[r²SCAN] IrSr2NaO6 (space group #14): mean electron effective mass = 8.40 electron masses
[r2SCAN+rVV10] AgBSe2 (space group #15): mean electron effective mass = 0.63 electron masses
[r2SCAN+rVV10] Gd2BaSe4 (space group #62): mean electron effective mass = 0.53 electron masses
[r2SCAN+U+rVV10] TiSrTlBr6 (space group #9): mean electron effective mass = 11.00 electron masses